Al3VTi2(110) [Cmmm], a half layer of V termination above Al | r2SCAN meta-GGA | direction-averaged surface stress (tensile positive) 0.9 N/m